Computed values

## an O vacancy with 2 N in place of 2 O beside it near the interface of amorphous HfO2 on amorphous SiO2, 1.2 Å into the amorphous HfO2 from interface 1
r²SCAN results
remark: one site in one model; a nearby site is lower; a lower state of another sort isn't counted; a lower structure may be missing; not checked against measurements
ΔE<sub>pass</sub> vs. gas-phase N<sub>2</sub> and O<sub>2</sub> molecules, negative if exothermic, E<sub>F</sub> at the mid-gap of a-HfO<sub>2</sub>: 6.67 eV

## O vacancy with 2 N in place of 2 O beside it near the interface of amorphous HfO2 on monolayer MoS2, 1.1 Å into the amorphous HfO2 from interface 1
r²SCAN+rVV10 results
remark: one site in one model; the defect moves or rebonds away from this site; a lower structure may be missing; involves a charge at which two N have bonded as N2 or its anion; includes a wider rearrangement of the stack; not checked against measurements
passivation reaction energy (negative if exothermic) exchanging atoms with N2 molecules and O2 molecules (Fermi level at mid-gap of monolayer MoS2): 6.78 eV